Calculated properties

formula, space group, method, calculated energy gap [eV], experimental value
NiAs-type BaO, P63/mmc, DFT-HSE06, 3.81, "BaO (NaCl structure, Fm-3m): band gap = 3.98 eV (2 K, direct, at X)"